Simulation summary

According to r2SCAN+SOC, the (100) surface of La2Rh2In3 [C2/m] (4.7 Å film) (remark: doubtful: it includes the strain energy of another functional's geometry) has a surface energy per unit area of 0.80 J m⁻². According to PET-OMat-S (machine-learned potential), the (110) surface of Hf2FePtSb2 [I-42d] (8.8 Å film) has a surface energy per unit area of 1.42 J m⁻². According to HSEsol, a (001)-oriented BaSiSe3 surface [C2/m] (21.3 Å film) (remark: doubtful: it includes the strain energy of another functional's geometry) has a surface energy per unit area of 0.15 J m⁻². At the HSE level, a (100)-oriented SrPdRuGe2 surface [I-4m2] (8.4 Å film) (remark: doubtful: it includes the strain energy of another functional's geometry) shows a surface energy per unit area of 1.27 J m⁻². At the r2SCAN+D3(BJ)-ATM level, the (11-20) surface of Sr2YSbO6 [R-3] (11.7 Å film) shows a surface energy per unit area of 1.45 J m⁻². According to MACE-MPA-0 (machine-learned potential), a (11-20)-oriented Th2N2Se surface [P-3m1] (4.0 Å film) has a surface energy per unit area of 1.04 J m⁻². At the HSE level, a (110)-oriented Zr2O surface [Pnnm] (11.4 Å film) (remark: doubtful: it includes the strain energy of another functional's geometry) shows a surface energy per unit area of 2.11 J m⁻². At the SG4 level, the (001) surface of CaSn2Bi2 [Cmcm] (6.9 Å film) (remark: doubtful: it includes the strain energy of another functional's geometry) shows a surface energy per unit area of 0.63 J m⁻². According to LDA, a (110)-oriented VCr2Mn3 surface [P4/mmm] (9.9 Å film) (remark: doubtful: it includes the strain energy of another functional's geometry) has a surface energy per unit area of 3.33 J m⁻². According to LDA, the (11-20) surface of BaPdZnAl [R3m] (10.9 Å film) (remark: doubtful: it includes the strain energy of another functional's geometry) has a surface energy per unit area of 0.98 J m⁻². At the r²SCAN level, a (110)-oriented distrontium diphosphate surface [C2/m] (5.7 Å film) shows a surface energy per unit area of 0.71 J m⁻². At the GGA-PBEsol level, the (101) surface of Hf2Ti4In2C [I4/mmm] (4.9 Å film) (remark: doubtful: the reference from which the result counts may be unsound) shows a surface energy per unit area of 1.79 J m⁻². At the PET-OMAD-S (machine-learned potential) level, a (001)-oriented CsInBr2 surface [C2/c] (13.3 Å film) shows a surface energy per unit area of 0.05 J m⁻². According to r2SCAN+rVV10, a (010)-oriented SrCF surface [C2/m] (10.2 Å film) has a surface energy per unit area of 0.82 J m⁻². According to r²SCAN, a (001)-oriented Pd2AsSe surface [P21/c] (5.7 Å film) has a surface energy per unit area of 0.78 J m⁻². According to r2SCAN+D3(BJ), a (11-20)-oriented RbLiGeF6 surface [P312] (7.8 Å film) has a surface energy per unit area of 0.76 J m⁻². At the GGA-PBEsol level, a (10-10)-oriented Ca3PtGa3Sn2 surface [P-62m] (18.7 Å film) shows a surface energy per unit area of 0.85 J m⁻². At the MEAM (force field) level, a (100)-oriented VPd surface [Pnma] (9.2 Å film) shows a surface energy per unit area of 2.22 J m⁻². At the LDA level, a (11-20)-oriented Ti4CuGaN2 surface [P-6m2] (5.9 Å film) (remark: doubtful: it includes the strain energy of another functional's geometry) shows a surface energy per unit area of 2.35 J m⁻². At the r²SCAN level, the (100) surface of Cs2PdH4 [P42/mnm] (6.1 Å film) shows a surface energy per unit area of 0.17 J m⁻². At the MACE-MPA-0 (machine-learned potential) level, a (010)-oriented lithium metaplumbate surface [C2/c] (4.6 Å film) shows a surface energy per unit area of 1.48 J m⁻². At the PET-OMat-S (machine-learned potential) level, the (110) surface of Fe3CoPt4 [P4/mmm] (3.8 Å film) shows a surface energy per unit area of 2.12 J m⁻². At the r2SCAN+D4 level, the (100) surface of Ca2B2SiO7 [P-421m] (10.6 Å film) shows a surface energy per unit area of 1.07 J m⁻². According to PET-OMAD-S (machine-learned potential), the (110) surface of BaCrO4 [I41/amd] (8.3 Å film) has a surface energy per unit area of 0.35 J m⁻². At the mBEEF level, the (110) surface of Y3Cu2 [Cmmm] (4.2 Å film) (remark: doubtful: it includes the strain energy of another functional's geometry) shows a surface energy per unit area of 1.19 J m⁻². According to HSE, a (110)-oriented CsNa2Bi surface [Fm-3m] (8.6 Å film) (remark: doubtful: it includes the strain energy of another functional's geometry) has a surface energy per unit area of 0.27 J m⁻². According to HSE, the (100) surface of Zr2MoN3 [C2/m] (5.7 Å film) (remark: doubtful: it includes the strain energy of another functional's geometry) has a surface energy per unit area of 2.42 J m⁻². According to EAM (force field), the (001) surface of Ag4Cu [Cmcm] (4.0 Å film) has a surface energy per unit area of 0.98 J m⁻². According to GGA-PBEsol, a (100)-oriented Pt4ZnAl3 surface [I4/mmm] (4.0 Å film) has a surface energy per unit area of 1.77 J m⁻². According to SevenNet-l3i5 (machine-learned potential), the (100) surface of CsHO [Pnma] (4.4 Å film) has a surface energy per unit area of 0.12 J m⁻². At the LDA level, the (110) surface of TiNbVIr [F-43m] (6.5 Å film) (remark: doubtful: it includes the strain energy of another functional's geometry) shows a surface energy per unit area of 3.08 J m⁻². According to HSE, the (10-10) surface of YNi2In [P63/mmc] (3.8 Å film) (remark: doubtful: it includes the strain energy of another functional's geometry) has a surface energy per unit area of 1.63 J m⁻².